With GGA-PBEsol, we obtain for gold at the silicon position (AuSi) in zinc-blende Ge0.5Si0.5 in F-43m, #216 (ordered structure, +1 charge state) (remark: rough, as its electronic state depends on the k-points; the force constants are rough) an on-site force constant of Au (softest direction) of 7.4 eV/Å², an on-site force constant of Au (intermediate direction) of 7.4 eV/Å² and an on-site force constant of Au (stiffest direction) of 12.7 eV/Å². Calculations on gold at the indium position (AuIn) in InAs (neutral defect with 2 unpaired electrons) with HSE (remark: from a small supercell, whose images affect the defect strongly) yield an on-site force constant of Au (softest direction) of 4.2 eV/Å², an on-site force constant of Au (intermediate direction) of 4.2 eV/Å² and an on-site force constant of Au (stiffest direction) of 6.2 eV/Å².